First-principles data

We ran r2SCAN on Pd4TiMg3 [P4/mmm] (remark: metallic, and in good metals electrons carry most of the heat) and found that its Pugh's ratio B/G is 4.88, its longitudinal speed of sound is 4.31 km/s, its sound velocity vT (shear mode) is 1.73 km/s, its mean acoustic wave velocity is 1.96 km/s, its Debye temperature is 232 K and its amorphous limit of the lattice thermal conductivity is 0.68 W/(m·K).
We ran r2SCAN on RhMnAs2 [P-3m1] and found that its Drude plasma energy ħΩ_p is 4.78 eV, its RMS Fermi velocity is 6.55 ×10⁵ m/s, its product of electrical resistivity ρ and carrier mean free path λ is 15.4 ×10⁻¹⁶ Ω m², its lowest plasma frequency ωp is 4.39 eV, its ħω_p (max) is 4.96 eV and its resistivity × MFP along the best axis is 14.4 ×10⁻¹⁶ Ω m².
We ran r2SCAN shifted to the HSE06 gap on ScIn2AlO6 [R3] and found that its refractive index n (λ → ∞) is 1.96, its ion-clamped dielectric constant is 3.86, its n(589 nm) is 2.00, its zero-frequency electronic birefringence Δn(0) is 0.059, its birefringence Δn at 589 nm is 0.063 and its Abbe value is 36.
When ScAgBaSeS2 [Cmcm] is calculated with r2SCAN, the formation enthalpy is -1.69 eV atom⁻¹.
When C11H11FN2O [P21] is calculated with r2SCAN+rVV10, the formation enthalpy is -0.18 eV atom⁻¹.
When NpBa2Cs2O6 [C2/m] is calculated with r2SCAN+U, the Np spin moment magnitude (with SOC) is 0.99 μB and the spin contribution to the total magnetic moment with SOC is 0.95 μB per formula unit.
When ReTbBa2O6 [Fm-3m] is calculated with r2SCAN, the absorptive part of the interband relative permittivity at 3 eV is 0.12 and the absorptive part of the interband relative permittivity at 5 eV is 4.7.
When CuSc8C4 [I4/m] is calculated with r2SCAN, the CIE 1976 lightness is 66, the a* is 3, the b* (CIELAB color) is 2 and the chroma in the CIE L*a*b* colour space is 3.
When K2FrAt3 [P-3m1] is calculated with HSE06, the computed minimum direct band gap is 3.77 eV, the computed Eg (with SOC) is 2.85 eV and the computed SOC-corrected minimum direct gap is 2.85 eV.
We ran r2SCAN+rVV10 on RbCsBr2 [P4/mmm] and found that its electron effective mass is 0.39 mₑ.
We ran r2SCAN on CuNi2Fe2 [C2/m] and found that its Drude plasma energy ħΩ_p is 6.32 eV, its RMS Fermi velocity is 5.46 ×10⁵ m/s, its product of electrical resistivity ρ and carrier mean free path λ is 9.06 ×10⁻¹⁶ Ω m², its lowest plasma frequency ωp is 6.26 eV, its ħω_p (max) is 6.40 eV and its resistivity × MFP along the best axis is 8.79 ×10⁻¹⁶ Ω m².
When PuBa3Tl2O9 [P-3m1] is calculated with r2SCAN, the electron DOS mass mde is 0.96 mₑ, the effective density of states in the conduction band at room temperature is 2.3e+19 cm⁻³, the gap to the next-higher conduction band in the same spin channel is 0.32 eV, the separation between the spin-up and spin-down conduction band minima is 0.58 eV, the hole effective mass is 5.4 mₑ and the valence-band density-of-states effective mass is 3.0 mₑ.